Calculated properties

| Crystal | System | Theory | Remark | Result |
|---|---|---|---|---|
| an isolated pair of neutral Lu and Pb atoms | lowest electronic state found, relative to the separate atoms | scalar-relativistic LDA | not checked against measurements; lacks spin-orbit coupling, which matters here | interaction energy (2 Å apart) 3.310 eV; interaction energy (2.2 Å apart) -0.272 eV; interaction energy (2.4 Å apart) -1.914 eV; interaction energy (2.6 Å apart) -2.525 eV |
| isolated neutral Ta–Hg atom pair | lowest potential curve found, separated-atom asymptote set to zero | scalar-relativistic r²SCAN | not checked against measurements | interaction energy (0.45 Å apart) 7702.6 eV; interaction energy (0.5 Å apart) 5399.2 eV; interaction energy (0.6 Å apart) 2750.5 eV; interaction energy (0.7 Å apart) 1517.5 eV; interaction energy (0.8 Å apart) 875.1 eV; interaction energy (0.9 Å apart) 521.7 eV |
| isolated neutral Re–Tl atom pair | lowest potential curve found, separated-atom asymptote set to zero | scalar-relativistic MP2 | not checked against measurements | interaction energy (0.45 Å apart) 7974.8 eV; interaction energy (1 Å apart) 347.9 eV; interaction energy (1.1 Å apart) 222.3 eV |